DFT results

Compound; System; Method; Remark; ²⁷Al nuclear quadrupole coupling constant (NQCC) [MHz]; Atomic spin population (Voronoi partitioning) [electrons]
sapphire (aluminum oxide); substitutional gallium impurity at the aluminum site, charge -1, spin 1/2, about C3 symmetry, nucleus: Al with 6 O at 1.85 to 1.99 Å, 3.37 Å from the atom with the most spin, mean of 3 alike; DD-PBE0 on HSE06 geometries; this charge is never the stable one; -5.40; 0.001